r2SCAN gives a neutral vacant cadmium site (site 3 of 4) in Cd4Hg3Te7 (#44) (28-atom cell, from the pure elements) (remark: doubtful: it includes the strain energy of another functional's geometry) an energy of formation of 2.7 eV.

PBEsol gives an ordered LaIn0.25Ga0.75(11-20) slab (#166) (13.3 Å film) (remark: doubtful: the cell's symmetry or starting geometry may have kept it from a lower structure) a work function φ of 3.1 eV.